Simulation summary

r²SCAN+SOC predicts that Si at the C position in Ti2GaC (titanium gallium carbide) (space group R3m) (1 in 7) has a substitution energy E_sub of 3.4 eV.
r2SCAN predicts that As at the Sb position in Na2AuSb (sodium gold antimonide) (space group Cmcm) (1 in 8) has a substitution energy E_sub of -0.1 eV.
PET-OMat-S (machine-learned potential) predicts that Zn at the Al position (site 1 of 4) in Al6As5Sb (space group Pmm2) (1 in 12) has a substitution energy E_sub of 0.8 eV.
r²SCAN+rVV10 predicts that Ge at the Al position (site 2 of 2) in ordered In0.5Al0.5Sb (space group R3m) (1 in 8) has a substitution energy E_sub of 1.3 eV.
PET-MAD-S 1.6 (machine-learned potential) predicts that Re at the Cu position in TiCu2Al intermetallic (space group Fm-3m) (1 in 16) has a substitution energy E_sub of 0.0 eV.
AM05 gives Al at the Zn position in ZnBa2NAs (space group P21/m) (1 in 8) (remark: doubtful: it includes the strain energy of another functional's geometry) a substitution energy E_sub of -0.4 eV.
PET-MAD-S 1.6 (machine-learned potential) gives Au substituting for Pd (site 3 of 4) in Ti2Pd9Ge (space group P4/mmm) (1 in 36) a substitution energy E_sub of 0.4 eV.
r²SCAN+D4 gives Sr at the Na position in cubic NaO3Cl (1 in 8) a substitution energy E_sub of 0.5 eV.